Simulation summary

Formula, Case, Functional, Remark, Energy to split into adsorbed clusters of 2 and 2 atoms [eV]
Nb_4 on clean Ge(100)-p(2×2) with buckled dimers, "most stable structure located, not reacted with the substrate", HSE06+D3(BJ)//r2SCAN+rVV10, the same calculation in r2SCAN+rVV10 missed its lab check; an atom lies within the surface; rests on an intact structure that is metastable against reacting with the surface; the flat form isn't level, 2.71
GaN(10-10)-supported Nb_4 cluster (bare support), "most stable structure located, not reacted with the substrate", rev-vdW-DF2, the same calculation in r2SCAN+rVV10 missed its lab check; rests on an intact structure that is metastable against reacting with the surface; the flat form isn't level, 1.59